We ran HSE06 on r2SCAN geometries on an O atom (bonded to 2 Ga and 1 Zn; 2.94 Å from the defect) at an O vacancy holding one H (charge +1; as H on metal; the missing O was bonded to 2 Ga and 1 Zn; nearest metals Ga at 1.9 Å, Zn at 2.7 Å, Ga at 3.1 Å, Zn at 3.2 Å and Ga at 3.3 Å) in amorphous InGaZnO4 with a low mass density of 5.24 g cm⁻³ (remark: such values missed their lab check; a learned potential made the glass) and found that its ¹⁷O QCC (C_Q) is 5.73 MHz.